crystal	space group	case	functional	remark	net magnetic moment [μB/atom]
RuZrSr₂O₆	No. 87	-	PBE	-	0.20
CdI2-type iron dichloride	-	2D form, 3 ML	rev-vdW-DF2	-	1.33
manganese selenophosphate	No. 12	2D form, 2 ML	rev-vdW-DF2	-	0.91
MgMn2Ir	Ama2	(100) surface, 6.7 Å film	PBE	not the ground state	2.05